Simulation summary

Xe (Fm$\bar{3}$m, no. 225) by HISS → computed bandgap energy 7.9 eV [experiment: Xe (solid, Fm-3m): band gap = 9.3 eV (55 K)]
WTiAs$_2$ (Pmc2$_1$, no. 26) by r2SCAN meta-GGA → computed bandgap energy 0.0 eV
Sn$_2$In$_7$ (P$\bar{3}$1m, no. 162) by MACE-MPA-0 (machine-learned potential) → bulk modulus 32 GPa
Cu$_5$Si (Amm2, no. 38) by r2SCAN meta-GGA → formation enthalpy 0.0 eV per atom
A15 Mo3Pt (Pm-3n) by HSE03 → D(E) averaged from about 0.2 eV below to about 0.2 eV above E$_F$ 0.723 states/eV per atom
CuCo$_3$VTa (R3m, no. 160) by AM05 (remark: doubtful: it includes the strain energy of another functional's geometry) → formation enthalpy -0.1 eV per atom
CsNa2As (R3m) by rSCAN → computed direct gap E$_g$,dir 0.281 eV
ilmenite-type CuVO3 (R-3), +4.5% uniaxial strain along [0001], other dimensions held by r2SCAN meta-GGA (remark: doubtful) → strain energy 11.54 meV atom⁻¹